First-principles data

Compound	Symmetry	Case	Functional	Remark	Result
MoPt3S8	No. 12	-	rVV10	not the ground state	net magnetization 0.16 μB per atom
PbGe2Si5	No. 25	-1.2% [001] uniaxial strain	DFT-r2SCAN	-	cell volume per atom 22.7 A^3/atom
BeAl2SiN4	I-42m	-	DFT-PBEsol	-	average electron effective mass 0.37 m_e
ordered In0.8Ga0.2As0.6P0.4	No. 44	-	MACE-MPA-0 (machine-learned potential)	-	cell volume per atom 21.6 A^3/atom